Simulation summary

the Mg5Rh6Sn (010) surface (space group Cmmm, No. 65) (film thickness 6.6 Å) was studied in HSE06 (remark: doubtful: it includes the strain energy of another functional's geometry), where its surface energy equals 1.75 J/m².